At the r2SCAN+U level, magnesium tungstate in C2/m shows an optical dielectric constant of 3.81, a lowest Γ-point optical vibrational wavenumber of -54 cm⁻¹ and a highest Γ-point phonon frequency including LO–TO splitting of 1038 cm⁻¹.